DFT results

| formula | symmetry | case | method | remark | result | experimental value |
|---|---|---|---|---|---|---|
| NbSnS4 | P3m1 | on the lattice of TiSnS4 | PBE+D3(BJ) | - | mean distance to the closest neighbouring atom 2.524 Å; avg. NN distance at the Nb site (6 neighbors) 2.506 Å | - |
| tin | Cmmm | - | PBE | - | ρ 6.740 g/cm^3; mean distance to the closest neighbouring atom 3.080 Å; a 4.346 Å; lattice parameter b 4.366 Å; c-axis lattice parameter 3.083 Å; avg. NN distance at the Sn site (6 neighbors) 3.081 Å | Sn (β (white), I41/amd): density 7290 kg/m³ (293 K) |
| ordered Ta0.5Nb0.5N | Pmm2 | sheared by +1.5% between the [100] and [001] axes | PBE | - | density of states within about 0.2 eV of the Fermi energy 0.063 states/eV per atom; ΔE vs. the undeformed cell 1.776 meV atom⁻¹; tangential stress 3.441 GPa | - |
| WMo3Se5Te3 | P3m1 | - | GLLB-SC | - | directionally averaged hole effective mass (harmonic mean) 1.400 m_e | - |
| tantalum disulfide | - | 2D form, -0.75% in-plane biaxial strain | PBE | without LO-TO splitting | highest optical phonon frequency at Γ 388 cm-1 | - |
| InPd2Ni2Au2Ge | P3m1 | under 6 GPa pressure | PBEsol | doubtful | density of states within about 0.4 eV of the Fermi energy 0.751 states/eV per atom | - |
| Ag2TaNbO6 | P4/mmm | - | RPBE | doubtful: it includes the strain energy of another functional's geometry | E_form -1.76 eV per atom | - |
| Ti2ZrMoSi4 | Pm | +1.2% uniaxial strain along [100] | LDA | - | volume 14.7 Å³ per atom | - |
| Mo2WTa | Cmm2 | - | PBEsol | - | volume 15.9 Å³ per atom | - |
| 1T-HfS2 | P-3m1 | - | LDA | - | theoretical min. direct gap 1.566 eV | - |
| InLiSeTe | I2_12_12_1 | under biaxial strain of +1.5% in the (001) plane, other dimensions fixed | GLLB-SC | - | theoretical min. direct gap 2.566 eV | - |
| HfSi2N4 | I-42d | at the lattice parameters of GeSi2N4 | r2SCAN0 | - | theoretical band-gap energy 5.09 eV | - |
| tetragonal pentamolybdenum trisilicide | - | +1.5% biaxial strain parallel to (110) | PBEsol | - | a 9.636 Å; c-axis lattice parameter 4.943 Å; ρ 8.165 g/cm^3; mean distance to the closest neighbouring atom 2.514 Å; shortest bond length from Mo to its first coordination sphere 2.469 Å; maximum first-shell bond length around molybdenum 3.265 Å | unstrained Mo5Si3 (D8m, I4/mcm): density 8.12 g/cm³; unstrained Mo5Si3 (W5Si3 type, I4/mcm): a = 9.642, c = 4.905 Å |
| Al4Ba | I4/mmm | under 8 GPa pressure | r2SCAN | - | volume 21.0 Å³ per atom | - |
| thortveitite-type magnesium pyroarsenate | C2/m | ε_[100] = +1%, uniaxial | r2SCAN | - | electron band mass 0.42 m_e | - |
| VNiCu | Imm2 | +1.5% uniaxial strain along [001] | PET-OMat-S (machine-learned potential) | - | volume 11.9 Å³ per atom | - |
| Zn2HgSeTe2 | P3m1 | - | PBEsol | - | volume 28.3 Å³ per atom | - |
| marcasite-type RuSb2 | Pnnm | - | PBE | - | lowest zone-center optical phonon frequency (negative if imaginary) 86.02 cm-1 | - |
| Fe3Mn | P4/mmm | - | r2SCAN | - | net magnetic moment μ 2.91 μB/atom | - |
| Zn6SSe5 | Cm | - | PBE | - | electron band mass 0.10 m_e | - |
| ZrSi5N8 | Pm | +1.5% biaxial strain in the (010) plane | HSE06@PBE | - | theoretical band-gap energy 3.75 eV | - |
| NbSeTe | P-6m2 | - | PBE+D3(BJ) | - | volume 23.2 Å³ per atom | - |
| anhydrite (calcium sulfate) | Cmcm | -1.6% biaxial strain parallel to (001) | PBEsol | - | directionally averaged hole effective mass (harmonic mean) 3.292 m_e; ΔE vs. the undeformed cell 4.190 meV atom⁻¹; average in-plane stress (σ_xx + σ_yy)/2 (tensile > 0) -2.947 GPa | - |
| Mo3Cr3Ge2 | R32 | - | PET-OMat-S (machine-learned potential) | - | volume 13.7 Å³ per atom | - |